According to rev-vdW-DF2, H4GeNI3 (R3) (remark: doubtful: it relaxed to a cell whose proportions differ from the given one's by over 8%) has a minimum optical phonon frequency ω_min at the Γ point (imaginary modes negative) of 33.68 1/cm, an E_onset (α = 10 μm⁻¹) of 1.699 eV, an optical reflectance for 589 nm light of 36.50 %, an index of refraction at 589 nm of 3.329, an extinction coefficient at 589 nm of 1.493 and an index of refraction at 193 nm of 1.743. At the r2SCAN+D3(BJ) level, CO2 (Pnma) (remark: doubtful: two programs disagree under rVV10) shows a minimum optical phonon frequency ω_min at the Γ point (imaginary modes negative) of 44.32 1/cm. According to MACE-MPA-0 (machine-learned potential), V2TaGe6 (C222) has a minimum optical phonon frequency ω_min at the Γ point (imaginary modes negative) of 102.7 1/cm. At the MACE-MPA-0 (machine-learned potential) level, VPdSi (Pnma) shows a minimum optical phonon frequency ω_min at the Γ point (imaginary modes negative) of 93.87 1/cm. According to PBEsol, FeNiLi2 (P4mm) has a minimum optical phonon frequency ω_min at the Γ point (imaginary modes negative) of 153.6 1/cm. At the LDA level, HgInTeI (P3m1) shows a minimum optical phonon frequency ω_min at the Γ point (imaginary modes negative) of 24.76 1/cm. According to PET-OMat-S (machine-learned potential), SrRuCuZn (R3m) has a minimum optical phonon frequency ω_min at the Γ point (imaginary modes negative) of 61.93 1/cm. According to MACE-MPA-0 (machine-learned potential), CaNi4Ga3 (R-3m) has a minimum optical phonon frequency ω_min at the Γ point (imaginary modes negative) of 71.58 1/cm. At the PBEsol level, Cs4HClBr2 (P2/m) shows a minimum optical phonon frequency ω_min at the Γ point (imaginary modes negative) of 26.15 1/cm, a relative permittivity εr (electronic contribution, averaged over directions) of 2.720 and a long-wavelength refractive index n∞ averaged over polarisation directions of 1.649. According to r²SCAN, MgCu2SiSe4 (I-42m) has a minimum optical phonon frequency ω_min at the Γ point (imaginary modes negative) of 60.81 1/cm. According to PET-OMat-S (machine-learned potential), CrTa2CN2 (I4/mmm) has a minimum optical phonon frequency ω_min at the Γ point (imaginary modes negative) of -244.3 1/cm. According to PET-OMat-S (machine-learned potential), Hf2SiGe (Pmc21) has a minimum optical phonon frequency ω_min at the Γ point (imaginary modes negative) of 89.91 1/cm. At the PBEsol level, Au3Ni5 (I-4m2) shows a minimum optical phonon frequency ω_min at the Γ point (imaginary modes negative) of 81.99 1/cm. At the HISS level, Sc4GeSe3 (Cmmm) shows a minimum optical phonon frequency ω_min at the Γ point (imaginary modes negative) of 97.10 1/cm. According to optPBE-vdW, Mg2Ga2Te2Se3 (P-3m1) has a minimum optical phonon frequency ω_min at the Γ point (imaginary modes negative) of 27.93 1/cm. At the PBEsol level, Ta2Pb (I4/mmm) shows a minimum optical phonon frequency ω_min at the Γ point (imaginary modes negative) of 119.8 1/cm. According to PBEsol, Al5N3As2 (C2) has a minimum optical phonon frequency ω_min at the Γ point (imaginary modes negative) of 148.8 1/cm. According to PET-MAD-S 1.6 (machine-learned potential), Ga2AlN2P (Imm2) has a minimum optical phonon frequency ω_min at the Γ point (imaginary modes negative) of 162.9 1/cm. At the PBEsol level, IrPt2PdSi4 (Pm) shows a minimum optical phonon frequency ω_min at the Γ point (imaginary modes negative) of 60.06 1/cm. At the GFN1-xTB (tight binding) level, Ga8P4As3Sb (P3m1) shows a minimum optical phonon frequency ω_min at the Γ point (imaginary modes negative) of 24.33 1/cm. At the rVV10 level, C17H10FN3O2 (P-1) shows a minimum optical phonon frequency ω_min at the Γ point (imaginary modes negative) of 32.86 1/cm. At the MACE-MPA-0 (machine-learned potential) level, Y6CAs2S3 (C2/m) shows a minimum optical phonon frequency ω_min at the Γ point (imaginary modes negative) of 77.50 1/cm. At the PBEsol level, CaLi2SiTe4 (I-42m) shows a minimum optical phonon frequency ω_min at the Γ point (imaginary modes negative) of 51.15 1/cm. At the MACE-MPA-0 (machine-learned potential) level, Pd2Cu3Au3 (P2/m) shows a minimum optical phonon frequency ω_min at the Γ point (imaginary modes negative) of 30.17 1/cm.